First-principles data

| crystal | space group | system | functional | net magnetic moment [μB per atom] |
|---|---|---|---|---|
| AuMnV2O7 | C2 | - | PBE | 0.36 |
| CoAgAl2 | P4/mmm | -1% uniaxial strain along [001] | r2SCAN | 0.17 |
| CoAg | P3m1 | - | PBEsol | 0.85 |
| FePdNiPt | P4/mmm | - | PBEsol | 1.13 |
| Cs3MnZn2F9 | P63/mmc | - | PBE+U | 0.33 |
| VSn2S3Se3 | P3m1 | - | LDA | 0.12 |
| Co2Ga | Cmmm | - | PBEsol | 0.00 |
| CuIn2Al3O8 | Cm | +1.6% biaxial strain in the (001) plane, other dimensions held | LDA | 0.01 |